Formula, Symmetry, System, Theory, Remark, Surface energy [J/m²]
orthorhombic W₂Mo₃Si₃, #72, (211) surface plane, r2SCAN, -, 2.53
orthorhombic Ba₄InSbO₈, #65, (010) surface plane, r2SCAN, -, 0.57
B2 TiTc, -, (221) surface plane, r2SCAN, -, 2.88
rhombohedral Y₃ZrO₆, #148, (101̄1) surface plane, r2SCAN+rVV10, may be polar, 1.34
orthorhombic YGeTe₄, #36, (011) surface plane, r2SCAN+rVV10, -, 0.30
orthorhombic Hg₂In₅Te₂, #64, (201) surface plane, r2SCAN+rVV10, -, 0.48
monoclinic Pd₅Te₂, #12, (111̄) surface plane, r2SCAN+rVV10, perhaps lowered by a distortion, 1.00
triclinic Tl₂Te₃O₇, #2, (001) surface plane, r2SCAN, -, 0.17